Simulation summary

Si₂Ge-back-bonded Ge dangling bond near the interface of SiO₂ with strain-free Si₀.₅Ge₀.₅(001), 0.9 Å into the Si0.5Ge0.5 from interface 1, total charge 0, reaction: Ge• + H2S → Ge-SH + H by r2SCAN+rVV10 (remark: one path at one site in one model; the released atom ends up bonded, not free; the top is that of the reactants' approach, before the bond breaks; not checked against measurements) → forward barrier 0.66 eV, reverse barrier 0.36 eV
regular Hf-O bond near the interface of monoclinic HfO₂(001) on amorphous SiO₂, 0.3 Å into the monoclinic HfO2 from interface 1, total charge 0, reaction: Hf-O + H2S → Hf-SH + H-O by HSE (remark: one path at one site in one model; not checked against measurements) → forward barrier 0.72 eV, reverse barrier 0.55 eV, reaction energy (final less initial state) 0.17 eV
dangling bond of C3≡Si• type near the SiO₂/4H-SiC(112̄0) interface, 0.8 Å into the 4H-SiC from interface 1, total charge +1, reaction: Si-H + H on an anion → bare Si + H2 by HISS (remark: one path at one site in one model; the H2 is bound to the site; the same calculation in HSE06 missed its lab check) → forward barrier 1.03 eV, reverse barrier 0.14 eV, reaction energy (final less initial state) 0.89 eV
V_O near the Si₄O₅N₂/Si(001) interface, 0.8 Å into the amorphous Si4O5N2 from interface 1, total charge 0, reaction: among the atoms of Si-Si + HF, a step that breaks F-H and forms Si-F and Si-H by HSE (remark: one path at one site in one model; a more direct path may be much lower; an end point may not be fully relaxed; may include a change elsewhere in the stack; the climb out of an intermediate well exceeds this barrier; more than one step, with one saddle converged; not checked against measurements) → forward barrier 0.11 eV
an N dangling bond (backed by two Ga and one Al) near the interface of Si3N4 on the polar faces of Al0.25Ga0.75N, 0.8 Å into the Al0.25Ga0.75N from interface 2, the N face, (000-1), of Al0.25Ga0.75N against Si3N4, total charge 0, reaction: N-H → bare N + H on a nearby anion by RPBE (remark: one path at one site in one model; not checked against measurements) → forward barrier 1.43 eV, reverse barrier 0.50 eV, reaction energy (final less initial state) 0.93 eV
Si-centred dangling bond with mixed Si₂Ge back-bonding in HfO₂/SiO₂/Si₀.₇₅Ge₀.₂₅(001) strained to Si, 0.4 Å into the Si0.75Ge0.25 from interface 1, the upper (001) face of Si0.75Ge0.25 against SiO2, total charge 0, reaction: Si• + NH3 → Si-NH2 + H by HSE (remark: one path at one site in one model; the bonds that change differ from those named; the released atom ends up bonded, not free; not checked against measurements) → forward barrier 1.57 eV
•N≡Ga3 center near the SiO2 interface with polar Al0.25Ga0.75N surfaces, 1.0 Å into the Al0.25Ga0.75N from interface 2, the N face, (000-1), of Al0.25Ga0.75N against SiO2, total charge 0, reaction: N-H + H′2 → N-H′ + HH′ by r²SCAN (remark: one path at one site in one model; not checked against measurements) → forward barrier 3.41 eV, reverse barrier 3.41 eV, reaction energy (final less initial state) 0.00 eV
O vacancy in the near-interface region of La-doped HfO₂/SiO₂ on Si(001), 4.8 Å into the amorphous HfO2 from interface 2, the first interface of SiO2 with HfO2, total charge 0, reaction: the O vacancy + H2 → 2 H on its cations by RPBE (remark: one path at one site in one model; the reactants have a lower arrangement; not checked against measurements) → forward barrier 0.24 eV, reaction energy (final less initial state) -1.90 eV
dangling bond of Si3≡C• type near the Al₂O₃/4H-SiC(0001) interface, 0.9 Å into the 4H-SiC from interface 2, the C face, (000-1), of 4H-SiC against Al2O3, total charge 0, reaction: C-H → bare C + H in a nearby bond by HSE (remark: one path at one site in one model; may include a change elsewhere in the stack; this method missed its lab check) → forward barrier 3.14 eV, reverse barrier 0.79 eV, reaction energy (final less initial state) 2.35 eV
As dangling bond backed by two Ga and one As, near the Al₂O₃/As-terminated GaAs(001) interface, 1.6 Å into the GaAs from interface 2, the lower As-terminated (001) face of GaAs against Al2O3, total charge 0, reaction: As-H → H in one of that atom's back bonds by HSE (remark: one path at one site in one model; the bonds that change differ from those named; the reactants have a lower arrangement; not checked against measurements) → forward barrier 0.60 eV, reaction energy (final less initial state) -0.62 eV
O vacancy in the vicinity of the a-Al₂O₃/a-ZrO₂ interface, 0.6 Å into the amorphous ZrO2 from interface 1, total charge +2, reaction: H in the O vacancy + H on a nearby anion → the vacancy + H2 by HISS (remark: one path at one site in one model; the reactants have a lower arrangement; not checked against measurements) → forward barrier 0.13 eV
SiO₂/Si(001), Si dangling bond (backed by three Si, a model of the Pb1 centre) near the interface, 0.6 Å into the Si from interface 2, total charge 0, reaction: Si-H + H2S → Si-SH + H2 by r²SCAN (remark: one path at one site in one model; the reactants have a lower arrangement; not checked against measurements) → forward barrier 1.40 eV, reaction energy (final less initial state) -0.46 eV
O vacancy in the vicinity of the a-SiO₂/a-Al₂O₃ interface, 2.6 Å into the amorphous Al2O3 from interface 1, total charge +2, reaction: H in the O vacancy + H on a nearby anion → the vacancy + H2 by HSE (remark: one path at one site in one model; the H2 is bound to the site; not checked against measurements) → forward barrier 0.39 eV, reverse barrier 0.08 eV, reaction energy (final less initial state) 0.31 eV